Calculated properties

At the CHGNet 0.3.0 (machine-learned potential) level, full-Heusler LuNi$_{2}$Sn shows a single-crystal elastic constant C11 of 141.5 GPa, a single-crystal elastic constant C12 of 128.7 GPa and a single-crystal elastic constant C44 of -52.14 GPa.